Calculated properties

LDA gives rhombohedral HfNbCN in No. 160 a calculated bandgap energy of 0.00 eV.

r2SCAN+D3(BJ) predicts that Ti3SnO8 in Immm has a calculated bandgap energy of 2.22 eV.

HSE06 gives trigonal PbAlO₃ in No. 162 a calculated bandgap energy of 1.22 eV.

r2SCAN predicts that tetragonal HfAg₂LiNaS₄ in No. 111 (-1% biaxial strain in the (001) plane) has a static k value of 6.3.

PBEsol gives tetragonal Ni₅GeAl in No. 123 an atomic volume of 11.9 A^3/atom.

N12 predicts that trigonal Sn₃Pb₃S₄Se₂ in No. 156 (remark: doubtful: the differences between the cells may be largely numerical noise or rounding; without LO-TO splitting) has a highest optical phonon frequency at Γ of 225 cm^-1.

rVV10 predicts that cubic InSe in No. 216 has an enthalpy of formation of -0.27 eV atom⁻¹. As measured, InSe (phase not stated) has a formation enthalpy of -28 kcal/mol, or -0.607 eV/atom (298 K).

PBEsol gives Ag2ZnSiS4 in Pc an atomic volume of 20.2 A^3/atom.

PBEsol gives trigonal ZnHgCdSe₃ in No. 156 a C44 of 15.35 GPa, a ν_VRH of 0.358, an isotropic aggregate VP of 3.475 km s⁻¹, an aggregate shear-wave velocity VS of 1.635 km s⁻¹ and an elastic-constant Debye temperature TD of 184.0 K.

PBEsol predicts that orthorhombic PdCo₃ in No. 71 has an electronic density of states near the Fermi level (within about 0.4 eV) of 1.065 states/eV per atom, a DOS spin polarization near EF of -68.61 % and a largest local spin magnetic moment μ_spin of 1.785 μB.

LAK predicts that CaF2-type NiSi₂ has a calculated bandgap energy of 0.00 eV.

optPBE-vdW gives Nb3CON in Imm2 an electronic density of states near the Fermi level (within about 0.4 eV) of 0.203 states/eV per atom and a formation energy referenced to the Amm2 phases of Nb₃CN₂ and Nb₃CO₂ of -42.45 meV per atom.

PBEsol predicts that cubic PbRhZrLi in No. 216 (remark: doubtful) has a hole effective mass (harmonic mean over directions) of 0.916 m₀.

PBEsol predicts that CuInTe2 in I-42d (remark: without LO-TO splitting) has a highest optical phonon frequency at Γ of 180 cm^-1.

PBEsol gives Mg2AsH in R-3m (remark: doubtful) a hole effective mass (harmonic mean over directions) of 0.376 m₀.

r2SCAN+rVV10 gives FeC2N2S2 in C2/m (-0.75% uniaxial strain along [100]) (remark: not the ground state; without LO-TO splitting) a highest optical phonon frequency at Γ of 2157 cm^-1.